Calculated properties

[r2SCAN+rVV10] AlSe₂Tl in I4/mcm, #140: conduction-band effective mass parallel to the ab plane = 0.42 m_e, m_e*[001] = 0.18 m_e
[r2SCAN] PtAuGe3 in C2/m: Pt 5d projected DOS at the Fermi level (states/eV per Pt atom) = 0.16, Au 5d projected DOS at the Fermi level (states/eV per Au atom) = 0.095, Ge 4s projected DOS at the Fermi level (states/eV per Ge atom) = 0.041, Ge 4p projected DOS at the Fermi level (states/eV per Ge atom) = 0.42
[r2SCAN+rVV10] AsCaMgSbSr in Cmc2₁, #36: 44 component of the elastic stiffness tensor in Voigt notation = 26.9 GPa, 55 component of the elastic stiffness tensor in Voigt notation = 30.9 GPa, 66 component of the elastic stiffness tensor in Voigt notation = 37.1 GPa
[HSE06] F₆FeMgTl₂ in Immm, #71: theoretical VBM–CBM gap = 3.4 eV
[r2SCAN] La3IrPt2Ga3 in P-62m: (ρλ)_max (worst transport axis) = 23.3 ×10⁻¹⁶ Ω m²
[r2SCAN+U] O₁₂PdPu₃Rb₂ in R3̄, #148: average Bader volume of Rb = 31.4 Å^3, average Bader volume of Pd = 10.9 Å^3, average Bader volume of Pu = 14.2 Å^3, average Bader volume of O = 16.2 Å^3
[r2SCAN+rVV10] BaOSb₂Sr₃ in I4mm, #107: electron DOS effective mass = 0.30 m_e, effective density of states in the conduction band at 300 K = 4.2e+18 cm^-3, E_CB2 − E_CB1 = 0.74 eV, hole eff. mass = 0.37 m_e, hole DOS mass m_dh = 1.3 m_e, 300 K effective density of valence-band states N_V = 3.6e+19 cm^-3
[r2SCAN] IrNbTi₃ in P1̄, #2: ΔH_f = -0.4 eV atom⁻¹
[HSE06] CrF₆In₃ in Fm3̄m, #225: theoretical VBM–CBM gap = 2.5 eV
[r2SCAN+U] Cl₆KLi₂U in C2/c, #15: magnetisation μ_0M = 0.11 T
[r2SCAN] Hf₃Pt₄Sc in Pm, #6 (remark: metallic, and in good metals electrons carry most of the heat): Pugh ratio (K/G) = 3.94, longitudinal elastic wave velocity (v_l) = 3.89 km/s, speed of sound (transverse waves) = 1.69 km/s, Debye sound velocity v_D = 1.91 km/s, characteristic Debye temperature Θ = 215 K, glass limit of κ_lat = 0.58 W/(m K)
[r2SCAN] K₄O₈ScTl₃ in R3̄m, #166: first-neighbor distance r(Sc–O) = 2.19 Å, first-neighbor distance r(Tl–O) = 2.29 Å, first-neighbor distance r(K–O) = 2.69 Å
[r2SCAN+rVV10] AsLa₆P₂Sb₃ in C2/m, #12: absorptive part of the interband relative permittivity at 3 eV = 10, absorptive part of the interband relative permittivity at 5 eV = 7.8
[HSE06] LiMnO₄ in Cmcm, #63: theoretical VBM–CBM gap = 2.6 eV
[r2SCAN+U] KMnGeF5 in C2/c: first-neighbor distance r(Ge–F) = 1.92 Å, first-neighbor distance r(Mn–F) = 2.11 Å, first-neighbor distance r(K–F) = 2.56 Å
[r2SCAN+U] AgCl₆Li₂Mn in P1, #1: magnetisation μ_0M = 0.22 T, electron spin polarisation at ε_F = 100 %
[r2SCAN] AuC₂SiV₄ in P6̄m2, #187: volume = 12 Å3/atom
[r2SCAN+rVV10] AgIn₂MnTe₄ in Fmm2, #42: magnetic moment per atom = 0.6 μB per atom
[r2SCAN+rVV10] Mo₃S₄Se₂Te₂W in P3m1, #156: volume = 20 Å3/atom
[r2SCAN] Co₅Sn₄Zr₁₈ in Pm, #6: theoretical E_g^SOC = 0.00 eV
[r2SCAN] CaHf₂Ir₃ in P4/mmm, #123: B = 143 GPa
[r2SCAN+U] MnO₈P₂Ra in C2/m, #12: largest sphere-integrated spin magnetic moment = 2.55 Bohr magnetons
[r2SCAN] GaNaNbO₁₂P₃ in R3c, #161: distance to the convex hull = 3 meV/atom, crystal binding energy relative to isolated atoms = 5.53 eV atom⁻¹, ρ = 3.36 g/cm3
[r2SCAN] Ni₂RhV in Pmmn, #59: average imaginary part of the interband relative permittivity (800–2500 nm) = 61
[HSE06] O₂Sr in Pnma, #62: theoretical E_g^SOC = 4.25 eV
[r2SCAN] AlBaMg in I4/mmm, #139: number of electrons in occupied 5p states per Ba atom = 6.0, E_F-referenced center of mass of the occupied Ba 5p partial DOS = -14.28 eV, number of electrons in occupied 3p states per Al atom = 3.3, E_F-referenced center of mass of the occupied Al 3p partial DOS = -1.73 eV
[r2SCAN] BCsO₂ in R3̄c, #167: energy separation between the two highest valence bands = 0.00 eV
[r2SCAN + spin-orbit coupling] Ba₅H₂O₆ in P3̄m1, #164: valence-band spin splitting Δ_v = 0.00 meV, linear-in-k valence-band spin-splitting parameter = 0.00 eV Å, spin splitting of the conduction band = 0.00 meV, CB spin-splitting coefficient α = 0.00 eV Å
[r2SCAN] Ba₂Cu₃ in R3̄m, #166: absorption cross section per particle volume (C_abs/V) for a small sphere immersed in water, 400 to 700 nm = 26 μm²/μm³, absorption cross section per particle volume (C_abs/V) for a small sphere immersed in water, 700 to 1350 nm = 10 μm²/μm³
[r2SCAN+rVV10] AlBiCl₆ in P2₁/c, #14: average Bader volume of Bi = 20.8 Å^3, average Bader volume of Al = 4.5 Å^3, average Bader volume of Cl = 32.8 Å^3
[r2SCAN] La2CuAu in P21/m: Re ε_r at 633 nm wavelength = -9.4, dielectric loss factor ε″ at 633 nm wavelength = 12
[r2SCAN+rVV10] PaScTe₄ in P2/m, #10: b-axis electron effective mass = 3.7 m_e, electron mass 7° off the ab-plane normal = 12 m_e, electron m* at 7° relative to the a axis = 46 m_e